First-principles data

## NiO2 (P63mc)
r2SCAN+D3(BJ) results
remark: doubtful
calculated smallest direct gap: 1.561 eV

## BaHfS4 (C2/c)
PBEsol0 results
calculated smallest direct gap: 3.629 eV

## Mg2SSe (P3m1)
PBEsol+SOC results
calculated smallest direct gap: 2.618 eV

## CSe2 (Cmce), at 1.5 GPa
DFT-HSE06 results
calculated smallest direct gap: 2.390 eV